Calculations on N substituting for O (site 3 of 3) in KLaTi2O6 in P4/mmm (16.7% N) with PBEsol yield a net spin moment of the cell of 1 μB and a largest spin moment on one atom of 0.480 μB.